Computed values

MACE-MPA-0+D3(BJ) (machine-learned potential) gives ethanedioic acid (C2H2O4) (P21/c, No. 14) (4 GPa) a frequency of the lowest Γ-point optical mode (negative values denote imaginary frequencies) of 25.96 cm-1.
optPBE-vdW gives SrHfO3 (Cmcm) (-1.5% biaxial strain in the (010) plane) a volume per atom of 13.7 Å3/atom.
PBEsol+D3(BJ) gives La2Al3Ge (Pmm2) a volume per atom of 22.9 Å3/atom.
HSE gives ordered Rb0.5K1.5S (P-4m2, No. 115) (fixed CsK3S2 cell) a calculated smallest valence-to-conduction band gap at the same k-point of 3.061 eV.
r²SCAN gives Hf2Ti2Ru (R-3m, No. 166) (fixed Ti2Nb2Ru cell) an average nearest-neighbour interatomic distance of 2.557 Å and a Hf-site bond length averaged over the 14 nearest neighbours of 2.967 Å.
GFN1-xTB (tight binding) gives Ga3AlP3Sb (Amm2, No. 38) (remark: without LO-TO splitting) a highest phonon wavenumber at q = 0 (without LO–TO splitting) of 339 cm-1.
GGA-PBEsol gives Ta3Ti2 (I4/mmm) a N(E) within ~0.2 eV of E_F of 1.912 states/eV per atom, an arithmetic mean of the Voigt and Reuss shear moduli of 29.40 GPa, a Young's modulus (Voigt–Reuss–Hill average) of 83.14 GPa, an elastic stiffness c11 of 185.5 GPa, an elastic stiffness c12 of 143.2 GPa and an elastic stiffness c13 of 150.6 GPa.
HSEsol predicts that TiNb4 (C2/m) has a volume per atom of 17.3 Å3/atom.
r²SCAN+SOC gives La3AgN3 (P4/mmm, No. 123) a heat of formation of -1.22 eV/atom.
LDA gives MgPbHgSnTe4 (P2/m, No. 10) a N(E) within ~0.2 eV of E_F of 0.250 states/eV per atom.
PET-OMat-S+D3(BJ) (machine-learned potential) gives wurtzite magnesium selenide (P63mc, No. 186) (+0.75% uniaxial deformation along [1-100]) a volume per atom of 25.9 Å3/atom.
r²SCAN gives Au2CdGeS3Se (Cm) a hole effective mass (harmonic mean over directions) of 0.454 mₑ.